Computed values

Q: What does ωB97X-D3(BJ) give for gaseous GaH2(hmds)⁻ (doublet, anion of: (bis(trimethylsilyl)amido)dihydridogallium)?
A: The Hirshfeld charge on the Ga atom is 0.01 e, the Hirshfeld charge on each lone H on the central Ga is -0.20 e, the Hirshfeld charge on the bis(trimethylsilyl)amido ligand is -0.63 e, the Hirshfeld spin population on the Ga atom is 0.73, the Hirshfeld spin population on each lone H on the central Ga is 0.07 and the Hirshfeld spin population on the bis(trimethylsilyl)amido ligand is 0.15.